Calculated properties

Formula & Symmetry & System & Theory & Remark & Result \\
\hline
ScPb2TaO6 & P4/mbm, tetragonal & -2% axial strain in the [100] direction & HSE06 & - & unit-cell edge length c 8.274 Å; ρ_calc 9.227 g/cm3; mean distance to the closest neighbouring atom 2.093 Å; shortest O–neighbor distance in the first coordination shell 1.981 Å; maximum first-shell bond length around oxygen 2.156 Å; ⟨ε_⊥⟩ 0.586 % \\
NaIn3As2Se2 & P-4m2 & - & LDA & doubtful: the gap is so narrow that the bands may be inverted & directional harmonic mean hole mass ⟨1/m_h*⟩⁻¹ 0.109 m_0 \\
MgV4Co5 & P4/mmm, tetragonal & - & LAK & doubtful: it includes the strain energy of another functional's geometry & formation enthalpy -0.08 eV atom⁻¹ \\
CuInSTe & R3m, rhombohedral & - & HSE06 & - & formation enthalpy -0.41 eV atom⁻¹ \\
cubic nickel diphosphide & - & - & r2SCAN & - & Hill shear modulus 115.2 GPa; E_Hill 277.1 GPa; second-order elastic constant C11 379.7 GPa; second-order elastic constant C12 43.30 GPa; second-order elastic constant C44 89.04 GPa; Poisson's ratio (Voigt–Reuss–Hill average) 0.203 \\
MnFe5Pd2 & Pmmm, orthorhombic & -2% (001) biaxial strain & PBEsol+DMFT & - & computed band-gap energy 0.00 eV \\
A15 Ti3Ir & - & [110] axis strained by +2.25%, remaining dimensions unchanged & MACE-MPA-0 (machine-learned potential) & - & strain energy 4.796 meV per atom; tension-positive uniaxial stress 4.204 GPa \\
LuAuSnS3 & Cmcm, orthorhombic & - & PET-OMat-S (machine-learned potential) & - & formation enthalpy -1.02 eV atom⁻¹ \\
HfTiNi2Cu2In2 & I-4, tetragonal & - & r2SCAN & - & density of states within about 0.4 eV of the Fermi energy 0.495 states/eV per atom \\
ScCu2Ni2In & P-4m2, tetragonal & - & PBEsol & - & cell volume per atom 13.7 Å³ per atom \\
W2MoS2Se2Te2 & P3m1 & -3% biaxial strain in the (0001) plane & rev-vdW-DF2 & - & cell volume per atom 20.7 Å³ per atom \\
TiTaMo4 & F-43m, cubic & - & r2SCAN & - & formation enthalpy 0.00 eV atom⁻¹ \\